{"formula": "AuCuSn2", "sg": "P3m1, No. 156", "xc": "GGA-PBEsol", "V/N [Å3/atom]": 20.4}
{"formula": "ordered Hf0.5Zr0.5Cl4", "sg": "P2, No. 3", "case": "-1.5% (001) biaxial strain", "xc": "HSE06@PBE", "calculated electronic band gap [eV]": 5.19}
{"formula": "WS2 (tungsten disulfide)", "sg": "P-3m1, No. 164", "measured": "WS2 (P63/mmc): Young's modulus = 302.4 GPa (monolayer)", "xc": "PBE+D3(BJ)", "density of states within about 0.2 eV of the Fermi energy [states/eV per atom]": 0.390, "VRH shear modulus G [GPa]": 41.21, "E_Hill [GPa]": 99.89, "ΔE relative to 2H [meV/atom]": 291.2, "ν (Hill average)": 0.212}
{"formula": "LiDyPd4", "sg": "F-43m, No. 216", "xc": "GGA-PBEsol", "total magnetic moment per atom [μ_B/atom]": 0.79}
{"formula": "CaCdBr4", "sg": "C2/m, No. 12", "xc": "PBEsol+D3", "incompressibility [GPa]": 28}
{"formula": "AlB3N2P2", "sg": "P3m1", "case": "+2.4% biaxial strain in the (0001) plane, other dimensions held", "xc": "r²SCAN", "density of states within about 0.2 eV of the Fermi energy [states/eV per atom]": 0.173}
{"formula": "CoV2RuO6", "sg": "R3, No. 146", "xc": "GGA-PBEsol", "remark": "doubtful", "V/N [Å3/atom]": 9.4}
{"formula": "ordered Ga0.75Al0.25P", "sg": "R3m, No. 160", "case": "+2.4% (0001) biaxial strain", "xc": "GFN1-xTB (tight binding)", "V/N [Å3/atom]": 23.0}